Calculated properties

Within GW (G0W0@PBE), monoclinic zinc aluminum tin nitride ZnAl2SnN4 in No. 6 (+2% (001) biaxial strain) is found to have a calculated E_gap of 1.75 eV.
CaC2-type yttrium dicarbide (uniaxial strain ε = -1% along [110]) was studied in DFT-HSE06, where its DOS within ~0.2 eV of EF equals 0.217 states/eV per atom, its avg. Fermi velocity vF equals 10.65 10⁵ m/s, its strain-induced change in total energy equals 0.957 meV per atom and its σ_uniaxial (tensile > 0) equals -2.271 GPa.
Within SOGGA11-X, ilmenite-type zinc metagermanate is found to have a calculated E_gap of 6.58 eV.
tetragonal silver aluminum gallium selenide Ag2AlGaSe4 in No. 82 (+0.8% (001) biaxial strain) was studied in HSE06@PBE, where its calculated E_gap equals 1.77 eV.